Calculated properties

Task: estimate the HSE06 hybrid DFT result for RbMgCoCl₅ in C2/c.
Answer: computed Eg 4.8 eV

Q: What does r²SCAN+U give for SrVO(PO₄) in C2/c?
A: The effective DOS Nv (T = 300 K) is 2.5e+20 cm⁻³ and the splitting between the top valence band and the next same-spin band is 0.00 eV.

Q: What does r2SCAN meta-GGA give for Ba₃SnGe₂O₈ in P3̄m1?
A: The shear modulus μ is 26.3 GPa, the E is 70.7 GPa, the Poisson's ratio is 0.34, the density is 5.69 g/cm3, the incompressibility K is 74.4 GPa and the universal anisotropy index A^U is 1.5.

Task: estimate the r²SCAN+U result for KCeCu2Cl8 in P-1.
Answer: splitting between the top valence band and the next same-spin band 0.30 eV

Q: What does HSE06 hybrid DFT give for Ag₆NiF₁₂ in R3̄?
A: The computed band gap in one spin channel is 4.26 eV.

Q: What does r2SCAN meta-GGA give for LiFeVSe₃ in P2₁/m?
A: The PDOS(EF) of iron 3d orbitals per eV per atom of Fe is 0.18, the PDOS(EF) of vanadium 3d orbitals per eV per atom of V is 0.27 and the PDOS(EF) of selenium 4p orbitals per eV per atom of Se is 0.085.

Task: estimate the r2SCAN meta-GGA result for PbPd₂O₄ in I4₁/a.
Answer: mean atomic volume 12 Å^3/atom

Task: estimate the r2SCAN meta-GGA result for Sr₄Co₃C₅ in P1̄.
Answer: mean atomic volume 18 Å^3/atom

Task: estimate the r2SCAN meta-GGA result for LiScP₂O₇ in P2₁.
Answer: stiffness coefficient c44 55.6 GPa, stiffness coefficient c55 36.8 GPa, stiffness coefficient c66 62.6 GPa, stiffness coefficient c15 -26.7 GPa, stiffness coefficient c25 -25.0 GPa and stiffness coefficient c35 -22.9 GPa

Q: What does r2SCAN meta-GGA give for Cr₄PtGa₁₇ in F4̄3m?
A: The shortest Ga–Ga distance is 2.40 Å, the minimum platinum–gallium bond distance d_min is 2.44 Å and the minimum chromium–gallium bond distance d_min is 2.51 Å.

Q: What does r²SCAN+U+rVV10 give for K2MoO3(C2O4)·H2O in P21/c?
A: The average Bader charge of K is 0.89 e, the average Bader charge of Mo is 2.84 e, the average Bader charge of H is 0.61 e, the average Bader charge of C is 1.74 e and the average Bader charge of O is -1.16 e.

Task: estimate the r2SCAN meta-GGA result for Sr₃Mg₁₁ in Immm.
Answer: imaginary part of the interband dielectric function at 3 eV 4.3 and imaginary part of the interband dielectric function at 5 eV 1.4

Q: What does r2SCAN meta-GGA give for MgZr₅Ru₄ in P4/mmm?
A: The incompressibility K is 125 GPa.

Q: What does r²SCAN+U give for Li₂CrV(PO₄)₂(OH)₂ in P1̄?
A: The computed Eg is 1.7 eV.

Q: What does r2SCAN meta-GGA give for SrReF₆ in R3̄?
A: The minimum rhenium–fluorine bond distance d_min is 1.96 Å and the minimum strontium–fluorine bond distance d_min is 2.42 Å.

Q: What does r²SCAN+rVV10 give for Cs4Ho3ErSe8 in R-3m?
A: The E_hull is 2 meV per atom and the density is 6.03 g/cm3.

Task: estimate the r2SCAN meta-GGA result for LaIrZnAl in R3m.
Answer: imaginary part of the interband dielectric function at 0.5 eV 49, imaginary part of the interband dielectric function at 0.75 eV 45, imaginary part of the interband dielectric function at 1 eV 48, imaginary part of the interband dielectric function at 1.25 eV 33, imaginary part of the interband dielectric function at 1.5 eV 21 and imaginary part of the interband dielectric function at 2 eV 10

Task: estimate the r²SCAN+U result for weberite-type Ba₂U₂O₇.
Answer: bulk-to-shear modulus ratio 2.09, longitudinal sound velocity vL 4.94 km/s, shear-wave speed cs 2.67 km/s, average sound velocity 2.98 km/s, Debye temperature TD 343 K and lower limit of lattice thermal conductivity 0.85 W/m·K

Q: What does r2SCAN meta-GGA give for Zr₃CBiN in P3̄m1?
A: The worst-axis resistivity scaling figure of merit ρ0 × λ is 26.9 ×10⁻¹⁶ Ω m².

Task: estimate the r2SCAN meta-GGA result for LuMg₃Rh₄ in R3̄m.
Answer: energy width ΔE of the hyperbolic window 0.00 eV and interband ε2 averaged over 800–2500 nm 27

Q: What does r²SCAN+rVV10 give for Rb2LaNpSe4 in P2/m?
A: The average electron effective mass is 0.59 m_0.

Task: estimate the r2SCAN meta-GGA result for Sc₁₂Mg₃Hf in P4/mmm.
Answer: EFG Vzz (Hf) 3.60 ×10²¹ V/m², electric field gradient asymmetry η at the hafnium nucleus 0.00, magnitude of the Hf quadrupole coupling constant 294 MHz and highest NQR transition frequency for Hf 62.9 MHz

Q: What does r2SCAN meta-GGA give for HfV4Mo5 in P4/mmm?
A: The mean atomic volume is 15 Å^3/atom.

Q: What does r²SCAN+rVV10 give for CsKAu₂Se₂ in Amm2?
A: The enthalpy of formation is -0.8 eV/atom.

Q: What does r2SCAN meta-GGA give for TiNb2Ir5 in Pbam?
A: The Ti 3d PDOS per atom integrated over occupied states is 2.8, the EF-referenced center of mass of the occupied Ti 3d partial DOS is -2.52 eV, the Nb 4d PDOS per atom integrated over occupied states is 4.1, the EF-referenced center of mass of the occupied Nb 4d partial DOS is -3.68 eV, the Ir 5d PDOS per atom integrated over occupied states is 7.9 and the EF-referenced center of mass of the occupied Ir 5d partial DOS is -3.63 eV.

Task: estimate the r2SCAN meta-GGA result for Cu6InGe in P-6m2.
Answer: average Bader charge of Cu -0.04 e, average Bader charge of In 0.33 e and average Bader charge of Ge -0.11 e

Task: estimate the r2SCAN meta-GGA result for Y5Ru4Zn in P4/mmm.
Answer: imaginary part of the interband dielectric function at 0.5 eV 40, imaginary part of the interband dielectric function at 0.75 eV 14, imaginary part of the interband dielectric function at 1 eV 13, imaginary part of the interband dielectric function at 1.25 eV 15, imaginary part of the interband dielectric function at 1.5 eV 14 and imaginary part of the interband dielectric function at 2 eV 13

Q: What does r²SCAN+rVV10 give for Ba₂GaTiTe₅ in Cmc2₁?
A: The average Bader volume of Ba is 28.1 Å³, the average Bader volume of Ga is 17.8 Å³, the average Bader volume of Ti is 12.8 Å³ and the average Bader volume of Te is 43.0 Å³.

Q: What does r²SCAN+rVV10 give for Ca2Zn3Bi4 in Cmce?
A: The enthalpy of formation is -0.4 eV/atom.

Task: estimate the r2SCAN meta-GGA result for Zr11Ni4Zn9 in Cmmm.
Answer: Zr 4d PDOS per atom integrated over occupied states 3.4, EF-referenced center of mass of the occupied Zr 4d partial DOS -1.97 eV, Ni 3d PDOS per atom integrated over occupied states 8.8, EF-referenced center of mass of the occupied Ni 3d partial DOS -2.69 eV, Zn 3d PDOS per atom integrated over occupied states 9.9 and EF-referenced center of mass of the occupied Zn 3d partial DOS -7.19 eV

Task: estimate the r²SCAN shifted to the HSE06 gap result for Mg₂ZnMoO₆ in R3.
Answer: no(589 nm) 2.24 and refractive index nc at 589 nm 2.05

Q: What does r²SCAN+rVV10 give for RaHgBr₄ in I4₁/amd?
A: The average electron effective mass is 0.34 m_0.